Computed values

r2SCAN meta-GGA predicts that GdSnO [P4/nmm] has a D(E) averaged from about 0.2 eV below to about 0.2 eV above E_F of 0.201 states/eV per atom, a spin polarization P close to the Fermi level of 2.80 %, a modulus of rigidity (Hill average) of 30.36 GPa, an E_VRH of 80.29 GPa, an elastic constant C11 of 118.1 GPa and an elastic constant C12 of 57.68 GPa.
r2SCAN meta-GGA gives Zr2Ir2BiSb [P-4m2] a computed minimum direct band gap of 1.231 eV.